ordered Sr₀.₅Ca₀.₅O (No. 166); DFT (PBE); K_0 95 GPa
Fe₃Pt₂Ni₃ (No. 99); MACE-MPA-0 (machine-learned potential); K_0 197 GPa
RuCo2NiSi8 (R3m); SevenNet-0 (machine-learned potential); K_0 155 GPa
Sn5Si3 (R3m); PET-OMat-S (machine-learned potential); K_0 46 GPa
MoN (No. 194); DFT (PBEsol); K_0 383 GPa [expt.: MoN (δ, hexagonal): bulk modulus 345 GPa]
GaVC2 (P63mc); PET-OMat-S (machine-learned potential); K_0 154 GPa
TiAlN₂ (No. 156); PET-OMat-S (machine-learned potential); K_0 191 GPa
Ag₃Cu₃Sn₂ (No. 6); DFT (PBE); K_0 92 GPa